tetragonal TaTl₂KSe₄ (space group I4̄2m)
functional: DFT-r2SCAN
elastic constant C13: 8.95 GPa
elastic constant C33: 34.35 GPa
elastic constant C44: 2.00 GPa
isotropic Poisson ratio (VRH): 0.376

rhombohedral MgGe₂ (space group R3̄m)
functional: DFT-r2SCAN
elastic constant C13: 37.00 GPa
elastic constant C33: 98.25 GPa
elastic constant C44: 24.41 GPa
isotropic Poisson ratio (VRH): 0.272
polycrystalline longitudinal sound velocity: 4.779 km s⁻¹
transverse sound velocity v_t of the polycrystalline aggregate: 2.675 km s⁻¹